First-principles data

formula, symmetry, functional, result
ZrNbO4, C2/m, hybrid DFT (HSE06), theoretical bandgap 1.11 eV
C2H8N10, P21/c, r²SCAN+rVV10, "carbon 2p occupation number per atom 1.9; carbon 2p band centre (filled states only, valence band top at zero) -6.41 eV; hydrogen 1s occupation number per atom 0.5; hydrogen 1s band centre (filled states only, valence band top at zero) -7.51 eV; nitrogen 2p occupation number per atom 3.7; nitrogen 2p band centre (filled states only, valence band top at zero) -4.56 eV"